First-principles data

Co3CrO4(OH)4 (P-1); HSE06; calculated band gap 3.17 eV
NaTa(BO₃)₂ (R3̄); DD-r2SCANH with spin-orbit coupling; calculated band gap 7.37 eV
AlV₅O₁₀ (P1̄); r2SCAN+U; calculated band gap 0.50 eV
ZnS₂O₇ (P2₁/c), start: r²SCAN; GW (G0W0 from r2SCAN); calculated band gap 8.78 eV